DFT results

- rhombohedral CaNi2Cd (space group R-3m), constrained to the BaNi2Cd lattice: DFT-PBEsol lowest optical phonon at the zone centre (negative if imaginary) 63.90 cm⁻¹
- orthorhombic CaLaPt (space group Cmcm): DFT-r2SCAN lowest optical phonon at the zone centre (negative if imaginary) 34.77 cm⁻¹
- monoclinic Rb2InSbTe4 (space group P2/m), constrained to the Rb2YSbTe4 lattice: DFT-PBEsol lowest optical phonon at the zone centre (negative if imaginary) 34.54 cm⁻¹
- orthorhombic HfIrCu (space group Cmcm): PET-OMAD-S (machine-learned potential) lowest optical phonon at the zone centre (negative if imaginary) 88.70 cm⁻¹